Computed values

Task: estimate the vdW-DF-cx result for CdHgZn2S4 (P-42m) (+5.4% shear strain between [110] and [001]) (remark: doubtful: the differences between the cells may be largely numerical noise or rounding).
Answer: min. optical phonon freq. at Γ (imag. as negative) 32.69 cm^-1

Task: estimate the PET-OMAD-S (machine-learned potential) result for Ba₄SSe₃ (#123).
Answer: bulk modulus 40 GPa

Task: estimate the CHGNet 0.3.0 (machine-learned potential) result for stannite-type copper cadmium tin selenide (-3.6% biaxial strain in the (100) plane, other dimensions held).
Answer: min. optical phonon freq. at Γ (imag. as negative) 18.37 cm^-1

Task: estimate the HSE result for SrAl₂PtPb (#107).
Answer: bulk modulus 71 GPa

Q: What does MACE-MPA-0 (machine-learned potential) give for Nb3AuN (Pm-3m)?
A: The V/N is 15 Å³ per atom.

Q: What does r²SCAN give for CsAuF6 (R-3m) (-0.5% biaxial strain in the (0001) plane)?
A: The V/N is 18 Å³ per atom.

Q: What does HSE give for rock-salt ZnO (Fm-3m) (+0.75% uniaxial strain along [001])?
A: The calculated E_gap is 2.6 eV.
In experiments on unstrained ZnO (wurtzite, P63mc), the band gap is 3.2 eV.

Q: What does HSE give for MnIrCoGe (#216) (at 12 GPa)?
A: The DOS near E_F (about ±0.2 eV) is 0.207 states/eV per atom, the DOS spin polarization near E_F is 59.68 % and the maximum local spin moment is 3.761 Bohr magnetons.

Task: estimate the GGA-PBEsol result for In₃GaP₃As (#8).
Answer: V/N 25 Å³ per atom

Task: estimate the GGA-PBEsol result for InZnF₃ (#221).
Answer: ΔE_f -2.0 eV atom⁻¹

Q: What does GGA-PBEsol give for Al₅P₂AsSb₂ (#160)?
A: The bulk modulus is 67 GPa.

Q: What does rev-vdW-DF2 give for Mg₂CdZnO₄ (#121) (+1.6% biaxial strain in the (001) plane)?
A: The V/N is 13 Å³ per atom.

Q: What does r²SCAN give for NaCuHgSnS4 (I-4) (remark: without LO-TO splitting)?
A: The top zone-centre optical mode is 336 cm^-1.

Task: estimate the HSE result for Mg₂Zn₂S₃Te (#38).
Answer: calculated E_gap 2.0 eV

Q: What does SevenNet-l3i5 (machine-learned potential) give for TaNbAsP (#25)?
A: The V/N is 17 Å³ per atom.

Q: What does r2SCAN+D3(BJ) give for rubidium hexachlorozirconate (Rb₂ZrCl₆) (#148) (+3.6% biaxial strain in the (11-20) plane)?
A: The E(ε) − E(0) is 6.578 meV/atom and the ⟨σ_∥⟩ (tension positive) is 0.880 GPa.

Task: estimate the DFT-LDA result for MgCd₂ZnO₄ (#74) (remark: doubtful: the gap is so narrow that the bands may be inverted).
Answer: directionally averaged hole effective mass (harmonic mean) 0.716 mₑ

Q: What does r²SCAN give for Al₃N₂P (#156)?
A: The V/N is 13 Å³ per atom.

Q: What does GGA-PBEsol give for GaAl₃N₃P (#8)?
A: The V/N is 13 Å³ per atom.

Task: estimate the HSE result for La6As2SbP3 (C2/m).
Answer: ΔE_f -1.7 eV atom⁻¹

Task: estimate the GGA-PBEsol result for SrPt₄Ag (#216) (remark: without LO-TO splitting).
Answer: top zone-centre optical mode 231 cm^-1

Q: What does PET-OMat-S (machine-learned potential) give for Ru₂AgGa₄ (#139)?
A: The G_VRH is 39.11 GPa, the Young's modulus (Voigt–Reuss–Hill average) is 106.3 GPa, the single-crystal elastic constant C11 is 146.5 GPa, the single-crystal elastic constant C12 is 129.8 GPa, the single-crystal elastic constant C13 is 86.55 GPa and the single-crystal elastic constant C33 is 231.5 GPa.

Q: What does r²SCAN give for orthorhombic ZnGeN2 (Pna21)?
A: The orientationally averaged electronic relative permittivity ε_r,∞ is 5.516 and the direction-averaged n(0) is 2.349.
When ZnGeN2 (Pna21) is measured, the refractive index is 2.46 (film, at 632.8 nm, along c, ellipsometry).

Q: What does r²SCAN give for Cu2Sb-type MnAlGe (P4/nmm) (+1% biaxial strain in the (110) plane)?
A: The magnetization M is 0.8 μB/atom.
Experiment gives unstrained MnAlGe (Cu2Sb type, P4/nmm) a saturation moment per atom of 0.567 μB.